Computed values

[LAK on r2SCAN geometries] a-InGaZnO4 (cooling rate 270 K/ps), Ga atom (bonded to 4 O; 3.41 Å from the defect) at an O vacancy (charge 0; the missing O was bonded to 1 In, 1 Ga and 2 Zn; nearest metals Ga at 1.7 Å, In at 1.8 Å, Zn at 2.5 Å, Zn at 2.6 Å and Ga at 3.4 Å) (remark: such values missed their lab check; a learned potential made the glass): C_Q(⁷¹Ga) = -9.7 MHz